Computed values

At the rev-vdW-DF2 level, SiF2N(CH3)2* on Si-terminated t-WSi2(112) (remark: this method missed its lab check) shows an E_f vs. CH4(g), NH3(g), SiH4(g), HF(g) and H2(g) of -2.82 eV.
According to PBE0-D3(BJ), the gas-phase reaction SeH(OMe) → Se + MeOH has a magnitude of the imaginary frequency at the transition state of 1509 cm-1, a breaking Se-H bond length in the transition state of 1.592 Å, a breaking Se-O bond length in the transition state of 1.980 Å and a transition-state O-H bond length (bond being formed) of 1.302 Å.
At the DFT-PBEsol level, O-doped wurtzite Al0.75Sc0.25N with O on 6.25% of anion sites and charge-compensating vacancies on 2.08% of cation sites ((0001) film, -2% epitaxial strain, one Al35Sc12N45O3 SQS supercell) (remark: the same calculation in r2SCAN+rVV10 missed its lab check) shows an ε∞,⊥ of 5.04 and an εzz^∞ (z ∥ c) of 5.23.
According to r2SCAN+rVV10, the reaction Ru(hfac)2* → Ru(hfac)2(g) at the added Ru atom (originally bonded to 3 Ru) on Ru(0001) carrying one adatom (surface unit cell of 1.57 nm²) (remark: not checked against measurements) has an energy change on desorption of the etch product of 5.70 eV.